{"formula": "CoNiSi4", "sg": "R-3m", "case": "Zn substituting for Si (10-fold site), 1 in 16", "xc": "GGA-PBEsol", "near-Fermi-level density of states (DOS, window half-width ≈ 0.4 eV) [states/eV per atom]": 0.269}
{"formula": "BaCu", "sg": "P6₃/mmc, hexagonal", "xc": "PET-MAD-S 1.6 (machine-learned potential)", "heat of formation [eV/atom]": -0.06}
{"formula": "rock-salt NTi", "sg": "Fm-3m, cubic", "case": "(001) surface, 4.3-Å-thick slab", "xc": "GGA-PBE", "near-Fermi-level density of states (DOS, window half-width ≈ 0.2 eV) [states/eV per atom]": 0.578}
{"formula": "Al₉NbTaTi", "sg": "Fmm2, orthorhombic", "case": "Cd on the Al site (next to 8 Al, 1 Nb, 1 Ta and 2 Ti), 1 out of 27", "xc": "GGA-PBE", "energy of substitution [eV]": 1.25}
{"formula": "Ga₂NP", "sg": "R3m, rhombohedral", "case": "(11-20) surface, 3.5-Å-thick slab", "xc": "optB88-vdW", "remark": "doubtful: it includes the strain energy of another functional's geometry", "surface formation energy [J m-2]": 0.57}
{"formula": "Hf₂N₂O", "sg": "C2/m, monoclinic", "case": "(100) surface, 17.8-Å-thick slab", "xc": "GGA-PBEsol", "electron affinity [eV]": 2.96}
{"formula": "TaMoCN", "sg": "P3m1", "case": "Sb substituting for Ta (site 3 of 3), 11.1% Sb", "xc": "r²SCAN", "unit-cell parameter a [Å]": 2.942, "lattice parameter c [Å]": 17.45, "average distance from the impurity site to the 6 nearest atoms [Å]": 2.488, "ΔV_atom/V_atom [%]": 1.974}
{"formula": "PtSe₄Sn", "sg": "P2/c, monoclinic", "case": "sheet, 2-layer", "xc": "LDA", "electron affinity [eV]": 5.05}
{"formula": "wurtzite AlN", "xc": "HSE06@PBE", "computed energy gap [eV]": 5.72, "expt.": "band gap 6.2 eV (2H, direct)"}
{"formula": "B₂Co₃Ni", "sg": "Fmm2, orthorhombic", "xc": "revPBE", "computed energy gap [eV]": 0.00}
{"formula": "B1 BiY", "case": "(001) surface, 12.7-Å-thick slab", "xc": "revPBE", "remark": "doubtful: it includes the strain energy of another functional's geometry", "surface formation energy [J m-2]": 0.40}
{"formula": "Ge₃SeSn₂Te₄", "sg": "Cm, monoclinic", "case": "(010) surface, 8.5-Å-thick slab", "xc": "GGA-PBE", "remark": "doubtful: the k-mesh, or the interpolation on it, may be too coarse", "ionisation energy [eV]": 4.48}
{"formula": "GaInS₂", "sg": "R3m, rhombohedral", "case": "sheet, 2-layer", "xc": "HSE06@PBE", "remark": "doubtful", "electron affinity [eV]": 4.53}
{"formula": "AuCuSn₂", "sg": "P-3m1, trigonal", "case": "(11-20) surface, 4.3-Å-thick slab", "xc": "GGA-PBE", "average nearest-neighbour interatomic distance [Å]": 2.644, "distance between the top and bottom atomic planes of the slab [Å]": 2.472, "minimum interatomic distance [Å]": 2.636}
{"formula": "AgIn₂KSe₄", "sg": "I-4, tetragonal", "xc": "GGA-PBEsol", "remark": "doubtful: it relaxed to a cell whose proportions differ from the given one's by over 8%", "highest Γ-point phonon frequency of the simulation cell [cm^-1]": 215.6, "alloy formation enthalpy from the I-42d parent compounds AgInSe₂ and KInSe₂ [meV per atom]": 59.32}
{"formula": "HfZrSe4", "sg": "R-3m", "case": "(11-20) surface, 10.0 Å film", "xc": "MACE-MPA-0 (machine-learned potential)", "surface formation energy [J m-2]": -0.08}
{"formula": "Li2TaNbO6", "sg": "R3", "xc": "PET-OMat-S (machine-learned potential)", "VRH shear modulus G [GPa]": 67.98, "VRH-averaged elastic modulus E [GPa]": 170.2, "alloy formation enthalpy from the R3c parent compounds LiTaO₃ and LiNbO₃ [meV per atom]": 2.717, "Poisson's ratio (Voigt–Reuss–Hill average)": 0.252, "polycrystalline longitudinal sound velocity [km/s]": 5.930, "transverse wave speed cT in a polycrystalline solid [km/s]": 3.415}
{"formula": "O₂Si", "sg": "Cc, monoclinic", "case": "(010) surface, 4.4-Å-thick slab", "xc": "LDA", "electron affinity [eV]": 3.29, "expt.": "O2Si (phase not stated): electron affinity 0.9 eV"}
{"formula": "Cr₂NbO₈Ta", "sg": "Imm2, orthorhombic", "xc": "HSE03", "net spin moment [Bohr magnetons per atom]": 0.50}
{"formula": "AsTl", "case": "(110) film, around 9 angstroms thick, outermost arsenic swapped out for phosphorus", "xc": "GGA-PBE", "electron affinity [eV]": 4.57}
{"formula": "MgSeSrTe", "sg": "R3m, rhombohedral", "case": "neutral Te vacancy, 28-atom supercell", "xc": "GGA-PBE", "computed largest eigenvalue gap in the neighborhood of the Fermi level [eV]": 1.589, "computed energy of the lowest unoccupied state relative to the highest occupied state [eV]": 1.589}
{"formula": "Hf₂S₄SeTeZr", "sg": "Cm, monoclinic", "xc": "r2SCAN+D3(BJ)", "V/N [Å3/atom]": 25.0}
{"formula": "alpha-O₅V₂", "sg": "Pmmn, orthorhombic", "case": "(010) surface, 11.6-Å-thick slab", "xc": "LDA", "ionisation energy [eV]": 6.55}
{"formula": "β-Sn", "sg": "I4₁/amd, tetragonal", "case": "(101) surface, 14.2-Å-thick slab", "xc": "GGA-PBE", "computed energy gap [eV]": 0.00, "expt.": "bulk Sn (I41/amd): band gap 0 eV (a metal, no gap)"}
{"formula": "C₃NbTaTi", "sg": "I4mm, tetragonal", "case": "(110) surface, 6.7-Å-thick slab", "xc": "LDA", "near-Fermi-level density of states (DOS, window half-width ≈ 0.2 eV) [states/eV per atom]": 0.241}
{"formula": "Al₅Mo₃", "sg": "Pmmm, orthorhombic", "case": "Nb on the Mo site (next to 8 Al and 4 Mo), dopant: Nb, 8.33%", "xc": "GGA-PBE", "near-Fermi-level density of states (DOS, window half-width ≈ 0.4 eV) [states/eV per atom]": 0.616}
{"formula": "Al₄CuIr", "sg": "I422, tetragonal", "xc": "r²SCAN", "remark": "doubtful: it includes the strain energy of another functional's geometry", "heat of formation [eV/atom]": -0.45}
{"formula": "hP12-B₂W", "case": "Cr on the W site, 1 out of 16", "xc": "PET-OMat-S (machine-learned potential)", "energy of substitution [eV]": -0.15}
{"formula": "GeMg₂Se₃", "sg": "P-3m1, trigonal", "case": "(11-20) surface, 7.9-Å-thick slab", "xc": "rSCAN", "ionisation energy [eV]": 5.12}
{"formula": "SSe₃Te₂Zn₆", "sg": "P1, triclinic", "xc": "GGA-PBEsol", "heat of formation [eV/atom]": -0.44}
{"formula": "ZrTiSi4", "sg": "F222", "case": "neutral B interstitial, 36-atom cell", "xc": "GGA-PBEsol", "largest displacement of a host atom [Å]": 0.360}
{"formula": "CdMn₂Si", "sg": "P4/mmm, tetragonal", "xc": "rVV10", "near-Fermi-level density of states (DOS, window half-width ≈ 0.2 eV) [states/eV per atom]": 0.540, "mean Fermi velocity ⟨vF⟩ [10⁵ m/s]": 3.982, "DOS spin polarization near EF [%]": -34.03, "largest atomic spin magnetic moment [μ_B]": 2.190}